Simulation summary

Crystal & Symmetry & System & Theory & Result \\
\hline
Nd$_5$Te$_2$Tl$_2$ & No. 64 & - & a learned potential, on slabs that it relaxed and DFT didn't & area-weighted surface energy of the Wulff shape (MLIP-relaxed slabs, no DFT relaxation) 0.95 J/m2; Wulff area fraction of the main facet family from slabs relaxed with a machine-learning potential but not with DFT 32 %; flatness of the Wulff polyhedron based on surface slabs relaxed only with a machine-learned force field 1.43; elongation of the Wulff construction from slabs optimized with a machine learning interatomic potential but not with DFT 1.02; sphericity of the equilibrium crystal shape from slabs relaxed with a machine-learning potential rather than DFT 0.93 \\
CdMgO$_4$Zn$_2$ & No. 31 & - & HSE06 & atomic volume 12.9 Å^3/atom \\
Ca3Cu8Sn4 & P63mc & (21-30) surface & r²SCAN & WF 3.28 eV \\
ZnBeO2 & Pna21 & - & r2SCAN+rVV10 & electron density-of-states effective mass 0.39 m_0; hole DOS mass 2.99 m_0; minimum CB to CB+1 separation ΔE$_{min}$ around the CBM 3.40 eV; m*$_e$ along the lightest axis 0.37 m_0; electron effective mass in the heaviest direction 0.43 m_0; energy of the lowest opposite-spin conduction state above the conduction band minimum 0.00 eV \\